Computed values

## Ga$_2$AuSr$_2$ [C2/m, No. 12]
DFT-r2SCAN results
elastic constant (C11): 53.7 GPa
elastic constant (C12): 39.1 GPa
elastic constant (C13): 23.1 GPa
elastic constant (C22): 65.7 GPa
elastic constant (C23): 31.7 GPa
elastic constant (C33): 66.6 GPa

## Sc8FeSn2 [Immm]
DFT-r2SCAN results
states at Fermi level with spin-orbit coupling: 0.74 per eV per atom

## Cs2Mg3SnAs4 [Cm]
r2SCAN+rVV10 results
states at Fermi level with spin-orbit coupling: 0.006 per eV per atom

## MgSrBaF$_6$ [P$\bar{3}$1c, No. 163]
DFT-r2SCAN results
shear modulus: 20.5 GPa
Young's modulus: 54.5 GPa
Poisson ratio: 0.33
density: 3.81 g/cm³
hydrostatic bulk modulus: 47.4 GPa
universal anisotropy index: 1.8